| compound | space group | method | ωp [eV] | RMS Fermi velocity [×10⁵ m/s] | product of electrical resistivity ρ and carrier mean free path λ [×10⁻¹⁶ Ω m²] | minimum plasma frequency [eV] | largest principal plasma frequency [eV] | ρλ product along the best axis [×10⁻¹⁶ Ω m²] |
|---|---|---|---|---|---|---|---|---|
| La3AgGa3 | C2/m | DFT (r2SCAN) | 1.89 | 2.66 | 39.9 | 1.39 | 2.18 | 30.2 |